Formula & Symmetry & System & Method & Remark & ⁷³Ge NQCC (eQV_zz/h) [MHz] & Integrated spin magnetization in the atom's Voronoi volume [electrons] \\
\hline
α-quartz GeO2 & P3121 & F on O's site next to Y on Ge's site, charge -1, spin 1/2, about C1 symmetry, nucleus: Ge with 3 O at 1.77 to 1.79 Å, with the most spin & PBEsol on HSE06 geometries & this charge is never the stable one & 17.5 & 0.402 \\